Simulation summary

Compound, System, Functional, Remark, Result
surface-bound CN on the (10-15) facet of ruthenium, slab area 1.35 × 10⁻¹⁴ cm² per cell, rev-vdW-DF2, -, "adsorbate formation energy, averaged over all adsorbates at 0.7/nm², with respect to CH4(g), NH3(g) and H2(g) 0.75 eV; adsorbate formation energy, averaged over all adsorbates at 3.0/nm², with respect to CH4(g), NH3(g) and H2(g) 0.93 eV; adsorbate formation energy, averaged over all adsorbates at 5.9/nm², with respect to CH4(g), NH3(g) and H2(g) 1.29 eV; adsorbate formation energy, averaged over all adsorbates at 7.4/nm², with respect to CH4(g), NH3(g) and H2(g) 1.49 eV; adsorbate formation energy, averaged over all adsorbates at 8.9/nm², with respect to CH4(g), NH3(g) and H2(g) 1.71 eV"
P-covered CoAl(110) surface with Al/Co termination (atomic P adlayer), slab area 0.91 × 10⁻¹⁴ cm² per cell, optB88-vdW//rev-vdW-DF2, not checked against measurements, mean energy of formation per adsorbate from PH3(g) and H2(g) at 13.2 per nm² -0.94 eV; mean energy of formation per adsorbate from PH3(g) and H2(g) at 15.4 per nm² -0.83 eV; mean energy of formation per adsorbate from PH3(g) and H2(g) at 17.6 per nm² -0.74 eV
"N,N'-dimethylacetamidinate (Me-amd) adlayer on Al/Ni-terminated NiAl(110)", "1.64 nm² cell, Me-amd: N,N'-dimethylacetamidinate", r2SCAN+rVV10//rev-vdW-DF2, not checked against measurements, "adsorbate formation energy, averaged over all adsorbates at 0.6/nm², with respect to CH4(g), NH3(g) and H2(g) 3.67 eV; adsorbate formation energy, averaged over all adsorbates at 1.2/nm², with respect to CH4(g), NH3(g) and H2(g) 3.69 eV; adsorbate formation energy, averaged over all adsorbates at 1.8/nm², with respect to CH4(g), NH3(g) and H2(g) 3.74 eV; adsorbate formation energy, averaged over all adsorbates at 2.4/nm², with respect to CH4(g), NH3(g) and H2(g) 3.76 eV; adsorbate formation energy, averaged over all adsorbates at 3.0/nm², with respect to CH4(g), NH3(g) and H2(g) 3.81 eV; adsorbate formation energy, averaged over all adsorbates at 3.7/nm², with respect to CH4(g), NH3(g) and H2(g) 3.91 eV"
Si-covered NiSi(111) surface with Ni/Si termination (atomic Si adlayer), slab area 1.16 × 10⁻¹⁴ cm² per cell, rev-vdW-DF2, not checked against measurements; at best metastable in rev-vdW-DF2, mean energy of formation per adsorbate from SiH4(g) and H2(g) at 13.8 per nm² -0.18 eV; mean energy of formation per adsorbate from SiH4(g) and H2(g) at 15.5 per nm² -0.09 eV